Calculated properties

We ran EAM (force field) on Co4Pt (space group Immm) (on the lattice of Co4Ni) (remark: without LO-TO splitting) and found that its top zone-centre optical mode is 322 cm^-1.